Computed values

We ran r2SCAN+rVV10 on tetragonal Ag2TeI4 [No. 87] and found that its bulk modulus K is 17 GPa.
When the (0001) face of trigonal La2CaC [No. 164] is calculated with r2SCAN, the surface energy per unit area is 0.50 J/m2.
When ZrCuSn [Pnma] is calculated with the Boltzmann equation for a metal (r2SCAN, scaled by Ziman's formula, with PBEsol's spin-orbit correction), the Ziman resistivity ρe-ph at T = 77 K (r²SCAN plus SOC correction, if any) is 5.61 uOhm cm.
When cubic TiMg2O4 [No. 227] (temperature: 300, mass of: Mg, mass: 50.9) is calculated with Boltzmann equation in PET-MAD, on a structure that the potential relaxed and DFT didn't, with Mg's mass set to 50.9, the average κL at 300 K (MLIP, BTE, one element's mass modified) is 21.61 W/mK, the lattice thermal conductivity along the most conductive direction at 300 K from the Boltzmann transport equation (machine-learned potential, atomic mass of one element changed) is 21.61 W/mK, the phonon thermal conductivity κph in the lowest-κ direction at 300 K, from the Boltzmann equation with an ML potential and a modified mass for one element is 21.61 W/mK, the lattice thermal conductivity anisotropy ratio κ_max/κ_min at 300 K (BTE, machine-learned potential, one element's mass changed) is 1.00, the mean lattice thermal conductivity κl at 300 K from Boltzmann transport using an ML potential, with all elements monoisotopic and one assigned a different mass is 22.17 W/mK and the phonon ⟨Γ/ω⟩ at 300 K (MLIP, BTE, modified mass for one element) is 1.18 %.
We ran HSEsol on Cd3ZnSe4 [P-43m] (remark: without LO-TO splitting) and found that its highest phonon wavenumber at q = 0 (without LO–TO splitting) is 199 cm-1.
We ran the bands' velocities (r2SCAN, with PBEsol's spin-orbit correction) on Zr6PtBi2 [P-62m] and found that its ωp (r2SCAN + SOC correction, if any) is 3.13 eV.
When orthorhombic PdMgCsF5 [No. 74] is calculated with HSE06, the theoretical VBM–CBM gap is 3.02 eV.
We ran HSE06, of the electrons alone, at long wavelengths on 1:2 ordered perovskite Ta2MgBa3O9 and found that its birefringence is 0.021 and its n is 2.015.